Simulation summary

[ωB97X-D3(BJ)] the gas-phase silylation MoI4 + SiHCl3 → Mo(SiCl3)I3 + HI: newly formed Mo–Si bond distance in product 1 = 2.43 Å, Mayer's bond order for the new molybdenum-silicon bond in the first-listed product = 1.00, Mo Hirshfeld charge (first product) = 0.30 e, new H–I bond length in the second product = 1.61 Å, Mayer bond order of the second product's new hydrogen–iodine bond = 0.99